Simulation summary

When one impact of a neutral 25 eV Ar atom on initially bare W(110), after adding 14.2 F per nm² (incident along the normal, aimed at a point 0.1 Å from the highest atom, which is F, on a line that passes 0.08 Å from F 1.6 Å above the top and 1.37 Å from W at the top, slab at 0 K) is calculated with r2SCAN molecular dynamics (remark: not checked against measurements; one trajectory, not a mean), the final count N_broken of broken slab bonds is 0.00.

We ran r2SCAN molecular dynamics on one impact of a neutral 25 eV Ne atom on clean Mo(110) (incident along the normal, aimed at a point 0.1 Å from the highest Mo atom, on a line that passes 0.10 Å from Mo at the top and 1.47 Å from Mo 2.1 Å below the top, slab at 0 K) (remark: not checked against measurements; one trajectory, not a mean) and found that its final count N_broken of broken slab bonds is 0.00.

We ran PBEsol molecular dynamics on one impact of a neutral 25 eV Ar atom on (100) face of TiN with no adsorbed species (incident along the normal, aimed at a point 0.1 Å from the middle of the widest gap between the top atoms, on a line that passes 1.40 Å from N at the top and 1.58 Å from N at the top, slab at 0 K) (remark: not checked against measurements; one trajectory, not a mean) and found that its final count N_broken of broken slab bonds is 0.00.

We ran RPBE molecular dynamics on one impact of a neutral 25 eV Kr atom on Cl-passivated 2×1 Si(100) surface with each dimer atom capped by a single Cl (incident along the normal, aimed at a point 0.1 Å from the highest Si atom, on a line that passes 0.75 Å from Cl 1.9 Å above the top and 0.10 Å from Si at the top, slab at 0 K) (remark: not checked against measurements; one trajectory, not a mean) and found that its number of the slab's bonds left broken between the atoms that remain, after relaxing is 4 and its number of new bonds in the slab between the atoms that remain, after relaxing is 5.

We ran r2SCAN molecular dynamics on one impact of a neutral 25 eV Ar atom on hydroxylated monoclinic-HfO2(-111) carrying 2.3 terminal and 2.3 bridging OH/nm², after 4.6/nm² substitutions of Cl for OH (incident along the normal, aimed at a point 0.1 Å from the highest Hf atom, on a line that passes 1.97 Å from Cl 1.2 Å above the top and 0.10 Å from Hf 0.3 Å below the top, slab at 0 K) (remark: not checked against measurements; one trajectory, not a mean) and found that its final count N_broken of broken slab bonds is 0.00.